Computed values

compound, symmetry, system, measured, method, remark, compression modulus [GPa]
Hg5ZnS2Te4, Cm, -, -, PET-OMat-S (machine-learned potential), -, 39
HfNb2Cu, P4/mmm, -, -, GGA-PBEsol, -, 155
cubic WRh3, Pm-3m, -, -, HSEsol, -, 349
V3Re4, R-3, -, -, PET-OMAD-S (machine-learned potential), -, 288
CaAuO2, Cmmm, -, -, SevenNet-0 (machine-learned potential), -, 96
cubic ZrTa3, Fm-3m, on the lattice of TiTa3, -, r²SCAN, -, 211
spinel Ni2GeO4, -, -, bulk modulus 203 GPa, HSE, -, 207
Ta2Ni2Au, P4/mbm, -, -, EAM (force field), -, 217
trigonal YTiTaO6, P-31c, -, -, SevenNet-l3i5 (machine-learned potential), -, 151
rhombohedral Ca2IrBiO6, R-3, -, -, GGA-PBEsol, -, 123
Fe3Cu, P4/mmm, on the lattice of Fe3Ir, -, BEEF-vdW, -, 101
tetragonal Cs2CuBrCl6, I4/mmm, -, -, GGA-PBEsol, -, 16
Li2HgSiSe4, Pmn21, -, -, PET-OMAD-S (machine-learned potential), -, 35
KSbTe2, R3m, -, -, r²SCAN, -, 29
KIrTe2, P-3m1, -, -, Hartree-Fock+SOC, -, 46
tetragonal BaCdBiF, P4/nmm, -, -, vdW-DF-C09, -, 44
rhombohedral La4Ag2PbGa, R-3m, -, -, PET-OMat-S (machine-learned potential), -, 48
rhombohedral Co2AgSi4, R-3m, -, -, GGA-PBEsol, -, 138
CoCu3, Pm-3m, -, -, EAM (force field), -, 129
trigonal Mg2Ga2O2Se3, P-3m1, -, -, optPBE-vdW, -, 40
trigonal SrScNi2Ga2, P-3m1, on the lattice of SrScPt2Ga2, -, SevenNet-l3i5 (machine-learned potential), "doubtful: a control may not isolate what it is meant to, or may not be quite as described", 37
cubic SrMnAl3, Pm-3m, -, -, r²SCAN, -, 75
cubic USi3, Pm-3m, -, -, MACE-MPA-0 (machine-learned potential), -, 136
triclinic Sb9Se4S2, P-1, -, -, PET-OMAD-S (machine-learned potential), -, 49
cubic Zr6AuSn, Pm-3, -, -, PET-OMAD-S (machine-learned potential), -, 109
rhombohedral Ba3PtPd8, R-3m, on the lattice of Ca3PtPd8, -, GGA-PBEsol, -, 171
rhombohedral Ag2NiAl4, R-3m, -, -, HSE, -, 109
ScCuGa2, Cmcm, -, -, r²SCAN, -, 105
orthorhombic In3As2Sb, Immm, -, -, PET-OMAD-S (machine-learned potential), -, 60
tetragonal ScPt2Zn2, P4/mmm, -, -, MACE-MPA-0 (machine-learned potential), -, 111
kiddcreekite Cu6SnWS8, -, -, -, MACE-MPA-0 (machine-learned potential), -, 55
TaNb2Cr4Mo, Pmmm, -, -, GGA-PBEsol, -, 231